Simulation summary

| formula | symmetry | case | functional | result |
|---|---|---|---|---|
| BaCaAl7Ga intermetallic | P2, no. 3 | +2% biaxial strain in the (010) plane, other dimensions held | SevenNet-l3i5 (machine-learned potential) | strain energy 6.500 meV/atom; mean in-plane stress (negative in compression) 2.208 GPa |
| potassium sodium chloride K2NaCl3 | P-3m1, no. 164 | +1.5% biaxial strain in the (0001) plane | GGA-PBE | strain energy 0.511 meV/atom; mean in-plane stress (negative in compression) 0.422 GPa |
| indium gallium antimonide InGa6Sb7 | R3m, no. 160 | +1% uniaxial strain along [11-20] | PET-OMAD-S (machine-learned potential) | strain energy 0.565 meV/atom; uniaxial stress (tension positive) 0.630 GPa |
| LaBi2 intermetallic | Cmce, no. 64 | -1% biaxial strain in the (010) plane | PET-OMat-S (machine-learned potential) | strain energy 2.314 meV/atom; mean in-plane stress (negative in compression) -1.114 GPa |